Calculated properties

formula, space group, experiment, theory, result
RbVO3, Pbcm, "bulk modulus = 42.9 GPa (single crystal, linear P-V fit, diamond-anvil single-crystal XRD)", DFT-r2SCAN, dE_g/dP 13.8 meV/GPa; theoretical hydrostatic deformation potential of the gap (dE_g/dlnV) -0.39 eV; theoretical slope of the minimum direct gap vs. ln(V/V_0) -0.43 eV; modulus of hydrostatic compression 28.2 GPa
IOTb, P4/nmm, -, r2SCAN+rVV10, electron mass m* in the basal (ab) plane 2.1 m_0; c-axis electron effective mass 1.1 m_0